Calculated properties

single hydrogen atom at an oxygen vacancy site in a-InGaZnO4, charge state -1, H bonded to two In atoms (1.79 and 2.30 Å), closest O 2.61 Å away from H by r²SCAN (remark: a learned potential made the glass; this method's wavenumbers just missed their lab check) -> maximum harmonic vibrational wavenumber of H 1518 cm⁻¹, net atomic charge of H from Bader analysis -0.44 e